Calculated properties

CdGaSbSe (R3m)
functional: HISS+SOC
computed smallest direct gap: 0.977 eV
hole eff. mass (directional harmonic avg.): 0.120 m_e